amorphous In-Ga-Zn-O (In:Ga:Zn = 1:3:6), O atom (neighbours Zn at 1.85 Å (which has 3 O), Ga at 1.96 Å (5 O), Zn at 1.98 Å (4 O), Zn at 2.10 Å (4 O); 3.27 Å from the defect) at an O vacancy (charge 0; the missing O was bonded to 4 Zn; nearest metals Zn at 1.6 Å, Zn at 1.8 Å, Zn at 1.9 Å, Zn at 2.6 Å and Ga at 3.5 Å) by LAK ΔSCF on r2SCAN geometries (remark: not checked against measurements; a learned potential made the glass) → O 1s core-level binding energy shift relative to the O average in the defect-free film -0.37 eV
hafnon (hafnium orthosilicate), nearest-neighbor B_Si–F_O pair, charge +1, spin 1/2, about Cs symmetry, nucleus: O with 1 Si at 1.63 Å and 2 Hf at 2.09 to 2.34 Å, 2.85 Å from the atom with the most spin, mean of 2 alike by PBEsol on HSE06 geometries (remark: the sign means little, as η is near 1) → ¹⁷O nuclear quadrupole coupling e²Qq/h 2.44 MHz
amorphous GaZnO_x (Ga/Zn = 1/5), O atom (bonded to 4 Zn; 3.97 Å from the defect) at an O vacancy (charge 0; the missing O was bonded to 4 Zn; nearest metals Zn at 1.3 Å, Zn at 1.7 Å, Zn at 1.8 Å, Zn at 2.9 Å and Zn at 3.5 Å) by LAK on r2SCAN geometries (remark: such values missed their lab check; a learned potential made the glass) → oxygen-17 quadrupolar coupling C_Q -2.35 MHz
α-aluminium oxide (space group R3̄c, #167), nearest-neighbor C_O–C_O pair, charge 0, spin 1, about C1 symmetry, nucleus: Al with 3 O at 1.77 to 1.83 Å and 2 C at 1.94 to 1.98 Å, 1.94 Å from the atom with the most spin by PBEsol on HSE06 geometries (remark: the isotropic part lacks core polarization) → ²⁷Al isotropic hyperfine coupling constant 11.2 MHz, axial part b of the aluminum-27 hyperfine interaction (A∥ = A_iso + 2b) 6.65 MHz
Ga_As near the interface of pseudomorphic In₀.₅Ga₀.₅As on InP(001), distance into In₀.₅Ga₀.₅As from interface 1: 6.7 Å, first coordination shell of 2 Ga and 2 In by HISS (remark: one site in one model; shallow levels aren't counted) → q(EF = E_VBM), In₀.₅Ga₀.₅As 0.00 e, stable defect charge state at EF = EC of In₀.₅Ga₀.₅As -1 e
tetragonal (P4mm) PbZr₀.₅Ti₀.₅O₃(001) sandwiched between short-circuited Rh(001) electrodes, 16 cation planes thick, ending in (Zr,Ti)O2 below and PbO above, ordered alloy, fcc Rh strained to fit the film, single domain, polarized away from the top interface by RPBE on r2SCAN+rVV10 geometries (remark: not checked against measurements; the electrode is strained by up to 6.0%; an interface reacted) → normal component of the electric field within the film (negative if directed against the polarisation) -1.4 MV/cm
cubic Si (silicon) (space group Fd3̄m, #227), Cr dopant on the Si lattice site at the Shockley partial with 30° between its line and Burgers vector, Burgers vector 1/6⟨112⟩, line along ⟨110⟩, glide plane (111), core structure: glide set, with its core atoms paired along the line, one defect per 15.4 Å of line by r2SCAN → dNN(Cr) at the dislocation core, q = -1 2.38 Å, Löwdin charge on Cr at the dislocation core in charge state -1 0.71 e, Hirshfeld μ(Cr), core site, charge state -1 3.05 μB, separation between the most favourable binding site and the centre of the dislocation core in charge state -1 0.8 Å, percentage excess in Voronoi volume, in the pristine core, at its preferred site in charge state -1 1.9 %
bare β-Si3N4(0001), C atom (bonded to 2 H, N and C; C-N 1.46 Å, C-C 1.53 Å; one of 3 alike) of intact adsorbed Hf(NEtMe)4, coverage 0.67 per nm² by HSE06 ΔSCF on r2SCAN+rVV10 geometries (remark: its lab check passed, but had no case like this; the surface is metastable, as it has a lower form; partly dissociated, with a bond stretched by over 18%) → C 1s core ionization energy (relative to the vacuum level of the surface with no adsorbate, calibrated using one experimental peak) 291.27 eV
CH₃CH₂I* → CH₃CHI* + H* on Ir(111) already carrying 7.8 × 10¹⁴ CO/cm², slab cell with a surface area of 1.03 nm² by RPBE//rev-vdW-DF2 (remark: the layer rearranges into a higher form than its reference, and a lower one may exist; an adsorbed state may be short-lived; the barrier may be too high, as the path starts above the reactants' lowest state) → reverse activation barrier from the separately adsorbed products 0.87 eV
bilayer heterojunction with a SnSe₂ top layer and a polar CuInP₂Se₆ bottom layer, √3×√3 supercell stacked on 1×1 with a 30° rotation, lattice mismatch taken up by the polar layer, whose dipole points towards the SnSe₂ on its side with Cu by rev-vdW-DF2 (remark: not checked against measurements; sensitive to the choice of valence shells) → interlayer BE 18.47 meV/Å², interlayer separation measured between the facing planes of atoms 3.040 Å
aqueous equilibrium [Hg(SO4)(H2O)5] + SO4²⁻ ⇌ [Hg(SO4)2(H2O)4]²⁻ + H2O, ligand, in any protonation state: sulfate by PBE0-D3(BJ)/SMD//B3LYP-D4 with no outer waters (remark: the same calculation in ωB97M-V/SMD missed its lab check; the method's mean absolute error on like measurements is 10.0 log units) → log₁₀ K_bind (25 °C) 8.2
gas-phase reaction BCl₃ + CH₃SH → BCl₂SCH₃ + HCl by ωB97M-V//ωB97X-D3(BJ) (remark: this method missed its lab check on activation energies) → activation enthalpy at 298 K relative to the separated reactants on the singlet surface 66.4 kJ/mol
bare W(110), Al atom (bonded to 2 C and Cl, and to 3 W of the surface) of intact adsorbed AlMe2Cl, coverage 0.88 per nm² by r2SCAN ΔSCF on r2SCAN+rVV10 geometries (remark: its lab check passed, but had no case like this; its calibration, in a metal, may not carry over; at best metastable, as a reacted form is lower) → Al 2p3/2 binding energy (referenced to the Fermi level, calibrated to one measured line) 72.71 eV
α-cristobalite SiO₂(101) surface with 4.9 single silanol groups per nm², loss peak (mostly the O-H stretch of weakly hydrogen-bonded OH bonded to Si; the higher in wavenumber of 2 such) in the infrared difference spectrum (after less before, reacting groups only, field normal to the surface, 20 cm-1 line width) of the step O-H* + Ir(MeCp)(chd) → O-Ir(chd)* + MeCpH (chd = 1,3-cyclohexadiene), 1.6 nm² per periodic cell by r2SCAN+rVV10 (remark: not checked against measurements; the product may have lower forms) → integrated IR intensity of a single line as high as the loss peak, per cell 3.9 km/mol
zinc-blende ZnS (space group F-43m), interstitial Ar by r2SCAN with HSE06 band edges (remark: the carriers may be the host's own; a lower state may be missing; the host's gap may be too narrow) → (+2/0) defect level above the top of the valence band 1.14 eV, (+2/0) defect level below the bottom of the conduction band 2.24 eV
zinc-blende Si₀.₅Ge₀.₅ (space group F4̄3m, #216), S_Si center, an ordered alloy, charge 0, Td symmetry, atom: the defect's S, with 4 Ge as neighbours by PBEsol at r2SCAN's lattice (remark: the cell may be too small; may depend on the cell's size and k-points) → largest wavenumber from the one-atom partial Hessian (rest of the lattice frozen) 188 cm⁻¹
isolated Ru adatom on Ru(0001) with 0.25 ML Cl by RPBE (remark: not checked against measurements; the adatom is metastable, as it's lower once it enters or rearranges the surface; it may sink or react before it hops; the added element's arrangement is assumed) → activation energy for adatom hopping along the easiest direction 0.675 eV
electron-induced heterolytic cleavage Si₂Br₆ → SiBr₃SiBr₂⁺ + Br⁻ in the gas phase, parent molecule: hexabromodisilane by CCSD(T)//ωB97X-D3(BJ) (remark: not checked against measurements) → thermochemical onset at 0 K 7.86 eV
amorphous Si₄₀C₄₄H₆₀ (SiC:H, [H] = 42 at.%), reaction Si-Si + H2S → Si-SH + H-Si of one molecule with one Si-Si bond, at one 2.21 Å bond picked for a low transition state, with the attacked Si bonded to 1 H, 2 C and 1 Si, and the leaving Si to 3 C and 1 Si at angles of 88°, 100° and 115° to the bond, before the molecule comes by r2SCAN+rVV10 (remark: the glass is a bond-switching model) → Bader charge on the attacked Si atom 1.71 e, Bader charge of the leaving silicon 2.24 e
TiAl (space group P4/mmm), Cl trapped at a vacancy of Al by r2SCAN+rVV10 on rescaled r2SCAN geometries (remark: not checked against measurements; run without spin, though r2SCAN would give the crystal moments) → log₁₀ cv for 50% Cl trapping at 100 °C (cv in vacancies per host atom) -48.4, log₁₀ cv for 50% Cl trapping at 400 °C (cv in vacancies per host atom) -27.2, log₁₀ cv for 50% Cl trapping at 800 °C (cv in vacancies per host atom) -17.4
sinoite (disilicon dinitride oxide), Cr_Si center, charge -1, spin 3/2, about C1 symmetry, nucleus: Cr with 1 O at 1.84 Å and 3 N at 1.91 to 1.92 Å, part of the defect and with the most spin by HSE06 → Voronoi spin population of the atom 2.764 electrons, PAW-sphere s spin population of the atom 0.024 electrons, site-projected net spin of p character (PAW sphere) 0.034 electrons, d-orbital spin population in the atom's PAW sphere 2.699 electrons
4H-silicon carbide, nearest-neighbor Be_Si–Cl_C pair, lowest-energy configuration for each charge state by r2SCAN (remark: not checked against measurements) → V_rel (q = 0) 8.3 Å³, slope of the defect formation energy versus biaxial strain in the (001) plane (tensile positive) for charge state 0 -224 meV/%, lowest slope of formation energy vs. tensile strain among defect orientations, uniaxial stress along [100], charge 0 -100 meV/%, highest slope of formation energy vs. tensile strain among defect orientations, uniaxial stress along [100], charge 0 -75 meV/%
diamond (carbon), nearest-neighbor Mg_C–Sn_C pair, charge +2, spin 1, about C3v symmetry, nucleus: C with 4 C at 1.52 to 1.55 Å, 2.37 Å from the atom with the most spin, mean of 6 alike by DD-PBE0 on HSE06 geometries (remark: probably depends on the cell's size) → ¹³C Fermi contact term a 4.16 MHz, b(¹³C) (where A∥ = a + 2b) 1.67 MHz, Voronoi spin population of the atom 0.022 electrons
In₂O₃ in the amorphous state, O atom (bonded to 4 In at 2.08 to 2.58 Å), defect-free quenched configuration #5 by r2SCAN with semicore states (remark: such values missed their lab check; a learned potential made the glass) → oxygen-17 quadrupolar coupling C_Q 4.54 MHz
the reaction Rh(CH2CHCH2)3* + H* → Rh(CH2CHCH2)2* + CH3CHCH2* on Rh(100) by RPBE//rev-vdW-DF2 (remark: a bond is so stretched that an adsorbate may be little more than its pieces; the saddle is only one stage's, and another may be higher; the barrier may be far too high, as the path may not begin at the reactant's lowest pose; the path may not begin at the reactant's pose; DFT didn't follow the whole path; the saddle is mainly another motion than the bond's breaking) → barrier height from the separately adsorbed reactants 1.08 eV
amorphous In-Ga-Zn-O (In:Ga:Zn = 5:1:6), Zn atom (bonded to 4 O at 1.90 to 2.06 Å), defect-free quenched configuration #5 by LAK on r2SCAN geometries (remark: such values missed their lab check; a learned potential made the glass) → QCC C_Q for Zn-67 19.7 MHz
otherwise H-covered Ge(110), reaction In(CH3)3(g) → In(CH3)2* + CH3* (dissociative adsorption) at two bonded surface atoms (bare Ge and bare Ge), 1.36 nm² cell by r2SCAN+rVV10 (remark: not checked against measurements) → pre-reaction adsorption energy, negative when bound -0.73 eV, reaction energy with the separated reactants as the zero of energy, to the product -2.53 eV
reaction Ni(EtCp)2* → Ni(cyclo[C(CHCH3)CHCHCHCH])(EtCp)* + H* on Al-terminated NiAl(100) by r2SCAN+rVV10//rev-vdW-DF2 (remark: the same calculation in rev-vdW-DF2 missed its lab check) → activation energy from the adsorbed reactant 0.96 eV, ETS − E(gas-phase reactant) -1.17 eV
amorphous In-Ga oxide (In:Ga = 1:2), Ga atom (bonded to 4 O at 1.80 to 1.87 Å) (the lower in coupling of 2 such), defect-free, quenched sample 8 by LAK on r2SCAN geometries (remark: such values missed their lab check; a learned potential made the glass) → quadrupole interaction constant C_Q of the ⁷¹Ga nucleus 13.3 MHz
pyridine adsorbed on AlN(0001), with OH on three in four of the top Al atoms and H2O on the rest, adsorbed without dissociation, 1.00/nm² by RPBE-D3//r2SCAN+rVV10 (remark: not checked against measurements; the slab has an unscreened polarization field; the surface is metastable, as it has a lower form) → adsorption energy, defined as E(adsorbate/surface) − E(surface) − E(free adsorbate) -0.57 eV
InGaZnO₄ (amorphous, surface OH: 6.9 nm⁻²), band of the O-H stretch of OH bonded to Ga (the lower in wavenumber of 2 such; one mode per cell) at the reacting site after the step O-GaMe2* + H2O → O-GaMe(OH)* + CH4 (earlier: GaMe3 binds at O-H and loses Me as CH4), 1.2 nm² per periodic cell by rev-vdW-DF2 (remark: such values missed their lab check in r2SCAN+rVV10; one small patch, and a learned potential made the glass; the product may have lower forms) → ω_harm 3590 cm⁻¹
an extra Ti atom in hydrogenated amorphous silicon nitride (SiN:H) with 20% H, mean over cells' lowest sites by HSE06 on r2SCAN geometries (remark: not checked against measurements; the glass is a bond-switching model; inside a band) → (+4/+3) defect level above the top of the valence band -0.22 eV